| formula | case | theory | remark | result |
|---|---|---|---|---|
| β-Ga2O3 (C2/m) with Ta on 2.5% of the Ga sites (9.5×10²⁰ cm⁻³) | periodic array of neutral dopants, site beside 6 O, at the undoped r2SCAN lattice, no spin-orbit coupling | TASK on r2SCAN geometries | the same calculation in HSE06 missed its lab check | calculated change in the band gap on doping (between the host-like band edges) 0.054 eV |
| the reaction SiCl2F* → SiCl2* + F* on Si-terminated Mo3Si(110) | - | rev-vdW-DF2 | not checked against measurements | reaction energy (each species adsorbed separately) 0.32 eV |
| clean Si(001)-2×1, with its top layer of Ge | reaction Te (adatom) + Ge (top layer) → Te (top layer) + Ge (adatom) (an adatom's exchange into the top layer), 2.36 nm² cell | rev-vdW-DF2//r2SCAN+rVV10 | not checked against measurements | reaction energy -0.47 eV |
| amorphous InGaZnO4 (cooled at 270 K/ps) | In atom (bonded to 6 O; 3.28 Å from the defect) at interstitial H (charge +1; as a hydroxyl; nearest metals Ga at 2.4 Å, In at 2.6 Å, In at 2.8 Å, Zn at 2.9 Å and Ga at 3.1 Å) | r2SCAN meta-GGA | not checked against measurements; a learned potential made the glass; without the cell's charged background, about 0.2 eV higher per unit of positive charge; with the core hole its sign may differ | initial-state In 1s binding-energy shift (relative to its element's mean in the defect-free film) -0.19 eV; initial-state In 1s binding-energy shift (relative to the same atom without the defect) 0.08 eV |